crystal; space group; case; theory; remark; result
cyclo[C(CH2CH3)(SiH)CHCHCHCH] adsorbed on Si-terminated NiSi2(111); -; -; r2SCAN+rVV10//rev-vdW-DF2; the same calculation in rev-vdW-DF2 missed its lab check; ΔE_form with CH₄, SiH₄ and H₂ gases as the energy reference 6.67 eV
Si(GeH₃)(OH)₂-GeH₃ + H₂SO₅ reaction in water (Si–Ge bond oxidation, cluster model of SiGe); -; 3 further explicit waters, etchant at 1 mol/L, its parts already together, one-step oxidation; ωB97M-V/SMD//B3LYP-D4; "this method missed its lab check; a structure keeps a stray imaginary mode; ωB97M-V's barriers for Ge and SiGe are far above those from measured etch rates"; "overall free-energy barrier ΔG‡ (25 °C, largest climb from the reactants or any earlier minimum) 97.6 kJ mol⁻¹; log10(k_Eyring/s⁻¹) per bond at 25 °C with 1 mol/L pre-associated etchant -4.3"
bcc W(110)/F/bcc W(110) junction with 3.5 F atoms per nm²; -; listed from the bottom up, close-packed rows parallel; PBEsol + Landauer transport; "the same calculation in r2SCAN missed its lab check on sharp joins of pure metals; an idealized interface"; "areal resistance 0.638 fΩ m²; mean electron reflection probability 36.2 %; Landauer conductance per unit cross-sectional area 0.5677 ×10¹⁵ S/m²"
Ni-for-Pt substitution in a freestanding 1T-phase PtS₂ monolayer; -; -; r2SCAN+rVV10; "a lower bound, as the guest's own compounds aren't counted; not checked against measurements"; "formation energy in charge state 0, Pt-rich conditions, with Ni in equilibrium with fcc Ni 0.47 eV; formation energy in charge state 0, S-rich conditions, with Ni in equilibrium with fcc Ni -0.64 eV"
cubic Lu₄Rh₇Ge₆; Im-3m, no. 229; r2SCAN structure; LAK + Boltzmann transport with a constant relaxation time; "the same calculation in r2SCAN missed its lab check on Hall coefficients for a constant mean free path; the mean Hall coefficient's sign depends on the scattering that is assumed"; ordinary Hall coefficient R0 in the weak-field limit at 295 K (negative for electron-like carriers) 0.398 ×10⁻¹⁰ m³/C
bare TiN(100) surface; -; "reaction MoOF4 → MoOF4* (between the inhibitors) at a full inhibitor layer of butanethiol (bound by BuSH → C4H9S* + ½ H2; 5.6 per nm²), less one molecule per cell,, 1.78 nm² cell"; rev-vdW-DF2//r2SCAN+rVV10; "not checked against measurements; other bonds change too; the reference layer relaxed to a lower form"; ΔEr for forming the adsorbed products from the non-interacting reactants -1.30 eV
magnesium-doped Hf₀.₅Zr₀.₅O₂ in the polar Pca2_1 phase, Mg on 3.12% of cation sites with compensating V_O on 1.56% of O sites; -; clamped to the polar phase's (111) plane at +2% biaxial strain, in its own lowest orientation, one quasi-random Zr16Hf15MgO63 cell; HSE06 on r2SCAN+rVV10 geometries; not checked against measurements; "highest occupied state relative to that of the polar Pca2_1 film (anion alignment) 0.00 eV; anion-aligned conduction band edge, with the polar Pca21 film's conduction band edge as zero 0.00 eV"
zinc-blende SiGe; F-43m, no. 216; C–vacancy defect pair (C_Si–Va_Si), an ordered alloy, charge -1, spin 1/2, about Cs symmetry, nucleus: Ge with 1 C at 2.09 Å and 2 Si at 2.50 to 2.51 Å, 3.53 Å from the atom with the most spin; HSE06; "the ground state is unsure; may be spin-contaminated; rough, as it's sensitive to the k-mesh; the isotropic part lacks core polarization"; "isotropic ⁷³Ge hyperfine constant 151 MHz; ⁷³Ge dipolar hyperfine constant T (A∥ = a_iso + 2T) 11.4 MHz"
a-InGaZnO (In:Ga:Zn = 1:1:2); -; "In atom (bonded to 6 O; 3.69 Å from the defect) at an O vacancy (charge 0; the missing O was bonded to 1 In, 1 Ga and 2 Zn; nearest metals In at 1.5 Å, Zn at 2.2 Å, Zn at 2.3 Å, Ga at 2.7 Å and Zn at 3.5 Å)"; LAK on r2SCAN geometries; "such values missed their lab check, which had only other elements; a learned potential made the glass"; ¹¹⁵In nuclear quadrupole coupling constant (C_Q) 233 MHz
orthorhombic NiSi; Pnma, no. 62; MnP-type structure, axes b < a < c, in tension along [110], other stresses relaxed; r2SCAN; -; "length of the most stretched Ni–Si bond at 0% tensile strain 2.389 angstrom; length of the most stretched Ni–Si bond at 1% tensile strain 2.411 angstrom; length of the most stretched Ni–Si bond at 2.5% tensile strain 2.445 angstrom; length of the most stretched Ni–Si bond at 5% tensile strain 2.501 angstrom; length of the most stretched Ni–Si bond at 7.5% tensile strain 2.563 angstrom; length of the most stretched Ni–Si bond at 10% tensile strain 2.647 angstrom"
cubic RuAl; Pm-3m, no. 221; V substituting for Ru at the (112) antiphase boundary, with a shift of 1/2[11-1], after sliding sideways from the ideal structure; RPBE on r2SCAN geometries; "not checked against measurements; the guest's magnetic state differs between sites"; E_seg at the site nearest the fault plane, negative for binding -1.159 eV
In-doped layered hexagonal GaN (33.3% of cation sites, layers held flat); -; clamped to the wurtzite phase's (0001) plane at +1% biaxial strain, one quasi-random Ga32In16N48 cell; r2SCAN+rVV10; not checked against measurements; energy relative to the wurtzite film 471.3 meV per formula unit
gaseous ScCl3(NCMe); -; name: (acetonitrile)trichloroscandium; PBE0-D3(BJ)//ωB97X-D3(BJ); not checked against measurements; "first vertical ionization energy 10.10 eV; first adiabatic ionization energy 9.56 eV; E(neutral) − E(anion) with both at the neutral equilibrium geometry 0.46 eV; adiabatic electron affinity (AEA) 1.44 eV; vertical detachment energy of the anion 2.96 eV"
a single F adatom on monolayer WSe2; -; -; transition-state theory on rev-vdW-DF2 with r2SCAN+rVV10's prefactor; the same calculation in r2SCAN+rVV10 missed its lab check on barriers; hop frequency per pathway in the easiest direction at 25 °C 2.1e+11 s⁻¹
orthorhombic Y₂Ir₃Si₅; Ibam, no. 72; r2SCAN structure, axes c < a < b; PBEsol + Boltzmann transport with a constant mean free path; the same calculation in r2SCAN missed its lab check; "weak-field ordinary Hall coefficient at 295 K with the magnetic field along the a axis 4.44 ×10⁻¹⁰ m³/C; ordinary RH (B ∥ b, B → 0, 295 K) -3.26 ×10⁻¹⁰ m³/C; 295 K low-field ordinary Hall coefficient (B along c, electrons negative, holes positive) 4.34 ×10⁻¹⁰ m³/C; ordinary RH at 295 K (low-field limit, directional average, negative if electron-like) 1.84 ×10⁻¹⁰ m³/C"
β-Si3N4(0001) with 6.0 NH2 and 6.0 NH per nm²; -; "C atom (in C4H14HfN3; bonded to 3 H and N; one of 4 alike) of the adsorbed product of the step N-Hf(NMe2)3* + NH3 → N-Hf(NH2)(NMe2)2* + HNMe2 (earlier: Hf(NMe2)4 binds at N-H and loses NMe2 as HNMe2), coverage 0.67 per nm²"; HSE06 ΔSCF on r2SCAN+rVV10 geometries; "not checked against measurements; the product may have lower forms"; C 1s core-level shift with respect to C bound to 3 H and N in gas-phase Hf(NMe2)4 -1.82 eV
hydrogenated amorphous silicon, with 10% H (modelled as H12Si108); -; one CO molecule, at one cell's lowest site, centred 2.88 Å from the nearest atom of the undisturbed glass, closest contact C to Si 2.62 Å; PBE0-D3(BJ) on r2SCAN+rVV10 geometries; "not checked against measurements; a learned potential made the glass; for the intact gas, which may also react with the glass"; solution energy E_sol (gas-phase reference, negative = bound) 0.15 eV
dissociative attachment of a free electron to CFCl₂Br (gas phase, products CFCl₂⁻ and Br); -; -; r2SCAN-D4//ωB97X-D3(BJ); not checked against measurements; thermodynamic threshold (T = 0 K) 0.46 eV
acid dissociation [GeF(OH)₃(H₂O)] ⇌ [GeF(OH)₄]⁻ + H⁺ in water; -; -; ωB97M-V/C-PCM//B3LYP-D4 with no outer waters and a literature proton hydration energy; the same calculation in ωB97M-V/SMD missed its lab check; dissociation constant (pKa, 25 °C) 3.5
D022 Al₃Nb; -; averaged over orientations, single crystal with fully diffuse surfaces, D022 structure; r2SCAN + SOC + a Boltzmann size-effect model; "not checked against measurements; its bulk resistivity comes from a calculation that missed its lab check"; "resistivity of a 5 nm wide square wire at 295 K 204 micro-ohm cm; resistivity of a 10 nm wide square wire at 295 K 119 micro-ohm cm; resistivity of a 20 nm wide square wire at 295 K 74.0 micro-ohm cm; resistivity of a 50 nm wide square wire at 295 K 45.2 micro-ohm cm"
α-cristobalite SiO2(101) with 4.9 single silanols per nm²; -; "C atom (in a molecule with no bond to the surface; bonded to 3 H and N; one of 3 alike) of intact adsorbed NMe3, coverage 0.61 per nm²"; PBEsol ΔSCF on r2SCAN+rVV10 geometries; its lab check passed, but had no case like this; C 1s XPS binding energy referred to the vacuum level of the surface before adsorption and calibrated to a single measured peak 291.55 eV
MgAl2O4 spinel; Fd-3m; Ga on Mg's site; HSE06; "a lower state may be missing; a charge may not be stable; the host's gap may be too narrow; this method missed its lab check"; "(1+/0) CTL above the VBM 6.51 eV; (1+/0) CTL below the CBM 0.67 eV; (0/1-) CTL above the VBM 6.52 eV; (0/1-) CTL below the CBM 0.66 eV"
dissociation of MoO((CH₃)₃CN)* into Mo((CH₃)₃CN)* and O* on the Mo(321) surface; -; -; rev-vdW-DF2; this method missed its lab check; activation energy (Ea) relative to the adsorbed reactant state 0.92 eV
interstitial O at the asymmetric 53° grain boundary (12 -10 -2 3)/(-4 -6 10 13) in hcp Ru; -; site ranked 153 of 161 from the most stable by a learned potential, 0.77 solute atoms per nm²; RPBE; not checked against measurements; ΔE_seg (reference: solute at its most stable site in bulk Ru, negative = favourable) 0.42 eV